According to LDA, a (010)-cut slab of Co₃RbO₆ (around 13 Å in thickness, indices relative to the ordered structure's axes, outermost Co exchanged for Ir) has a net magnetic moment μ of 0.2 μ_B/atom.
According to vdW-DF, Al₅Ni₄Co₃Ti₂ (P4mm) has a density of states N(E) averaged over approximately EF ± 0.4 eV of 0.697 states/eV per atom.
According to HSE06, a (110)-oriented surface of SnSrS₂ (P2₁/m) (thickness t = 8.8 Å) has an electron affinity χ of 2.5 eV.
According to HSE06, Br substituting for P in Y6SbP2Se3 (P-1) (1 in 6) has a substitutional energy of 1.8 eV.
At the optB88-vdW level, a neutral B-on-Ni antisite defect (12-fold site) in Ni₆BSi₂ (P31m) (27-atom supercell) shows a density of states N(E) averaged over approximately EF ± 0.4 eV of 0.320 states/eV per atom.
According to PET-OMAD-S (machine-learned potential), a (110)-oriented surface of AgPdSc₂ (Fm3̄m) (thickness t = 9.4 Å) has a surface energy per unit area of 1.2 J m-2.
According to LDA, a Ru atom occupying an In lattice site in BiIn (P4/nmm) (substitution level 1/16) has a density of states N(E) averaged over approximately EF ± 0.4 eV of 0.450 states/eV per atom.
At the PBEsol+DMFT level, Al₂Ti₃ (R3̄m) shows a highest long-lived on-site d-electron moment in the paramagnetic (PM) phase of 0.332 μ_B and a largest instantaneous d-shell magnetic moment of 1.683 μ_B.
At the HSE06 level, W₇Ta (P4/mmm) shows a density of states N(E) averaged over approximately EF ± 0.4 eV of 0.291 states/eV per atom.
According to r2SCAN, HgZnSSe (Pm) has a length of lattice vector a of 7.064 Å, a unit-cell edge length b of 4.063 Å and a unit cell dimension c of 10.12 Å.
At the PBEsol level, SnNiZr₁₀Sb₄ (C2) shows a density of states N(E) averaged over approximately EF ± 0.4 eV of 0.879 states/eV per atom.
According to r2SCAN+D3(BJ), a neutral As-on-S antisite in AgAsS (Pnma) (48-atom cell) has a calculated electronic gap between occupied and empty levels of 0.000 eV.